Simulation summary

HSE06+SOC gives the (110) surface of MnAlSi (I4mm) (4.2 Å film) (remark: doubtful) a work function φ of 4.13 eV.